We ran DFT-PBEsol on a neutral Cu interstitial in CuPt-ordered Ga2PAs (R3m) (28-atom cell) and found that its greatest distance moved by any host atom is 0.073 Å.

We ran DFT-r2SCAN on neutral antisite S on the Ge sublattice in orthorhombic MgGeCS (Pmm2) (32-atom supercell) and found that its greatest distance moved by any host atom is 0.405 Å.

We ran DFT-PBE on a neutral O interstitial in TaMoN2 (Pmm2) (32-atom cell) and found that its greatest distance moved by any host atom is 0.638 Å.

When neutral interstitial Cu in rocksalt tin selenide (Fm$\bar{3}$m) (32-atom supercell) is calculated with DFT-PBEsol, the greatest distance moved by any host atom is 0.244 Å.

When a neutral native Zr interstitial in tetragonal HZO (HfZrO$_{4}$) (P$\bar{4}$m2) (24-atom supercell) is calculated with DFT-r2SCAN, the greatest distance moved by any host atom is 0.189 Å.

When neutral interstitial O in orthorhombic MgMn$_{3}$F$_{8}$ (Immm) (24-atom supercell) is calculated with DFT-PBE, the greatest distance moved by any host atom is 1.471 Å.

When a neutral native Li interstitial in layered lithium cobalt oxide (28-atom supercell) is calculated with DFT-PBEsol, the greatest distance moved by any host atom is 0.417 Å.

We ran DFT-PBEsol on a neutral Pb interstitial in PbGeSi14 (P-42m) (32-atom cell) and found that its greatest distance moved by any host atom is 2.061 Å.

When a neutral native Al interstitial in hexagonal SrGaAl (P$\bar{6}$m2) (24-atom supercell) is calculated with DFT-PBEsol (remark: doubtful), the greatest distance moved by any host atom is 0.905 Å.

When neutral interstitial O in tetragonal Co$_{3}$NiSi$_{8}$ (I4/mmm) (24-atom supercell) is calculated with DFT (LDA), the greatest distance moved by any host atom is 0.324 Å.

When a neutral native O interstitial in tetragonal cupric oxide (CuO) (P4$_{2}$/mmc) (32-atom supercell) is calculated with DFT-PBEsol, the greatest distance moved by any host atom is 0.688 Å.

When a neutral O monovacancy in trigonal CaSbAsO$_{6}$ (P312) (27-atom supercell) is calculated with DFT-PBEsol, the greatest distance moved by any host atom is 0.433 Å.

When neutral interstitial F in β-germanium nitride (28-atom supercell) is calculated with DFT-PBE, the greatest distance moved by any host atom is 0.351 Å.

When a neutral Li interstitial in alpha-cristobalite SiO2 (P41212) (24-atom cell) is calculated with DFT-r2SCAN, the greatest distance moved by any host atom is 0.174 Å.

We ran DFT-PBEsol on neutral interstitial O in rhombohedral chromium(III) selenide (Cr$_{2}$Se$_{3}$) (R$\bar{3}$) (30-atom supercell) and found that its greatest distance moved by any host atom is 0.739 Å.

When a neutral native B interstitial in rhombohedral B$_{2}$AsSb (R3m) (28-atom supercell) is calculated with DFT-PBE, the greatest distance moved by any host atom is 0.832 Å.

When a neutral native Pd interstitial in trigonal PdTeSe (P3m1) (27-atom supercell) is calculated with DFT-PBEsol, the greatest distance moved by any host atom is 0.310 Å.

We ran DFT-r2SCAN on a neutral native Ir interstitial in cubic IrSi$_{2}$ (Fm$\bar{3}$m) (48-atom supercell) and found that its greatest distance moved by any host atom is 0.110 Å.

When a neutral native Ta interstitial in hexagonal tantalum carbide (TaC) (P6$_{3}$mc) (32-atom supercell) is calculated with DFT-PBEsol, the greatest distance moved by any host atom is 0.605 Å.

When a neutral native Ca interstitial in rhombohedral calcium cyanamide (CaCN$_{2}$) (R$\bar{3}$m) (32-atom supercell) is calculated with DFT-r2SCAN, the greatest distance moved by any host atom is 0.691 Å.

When a neutral Te interstitial in wurtzite CdTe (P63mc) (36-atom cell) is calculated with DFT-r2SCAN, the greatest distance moved by any host atom is 1.522 Å.

We ran DFT-PBEsol on a neutral native Se interstitial in trigonal Zn$_{6}$S$_{4}$SeTe (P3m1) (36-atom supercell) and found that its greatest distance moved by any host atom is 1.512 Å.

We ran DFT-PBE on a neutral native Mg interstitial in trigonal MgCd$_{2}$Zn$_{3}$O$_{6}$ (P3m1) (36-atom supercell) and found that its greatest distance moved by any host atom is 0.385 Å.

When neutral interstitial O in trigonal SnGe$_{7}$ (P3m1) (32-atom supercell) is calculated with DFT-PBEsol, the greatest distance moved by any host atom is 0.414 Å.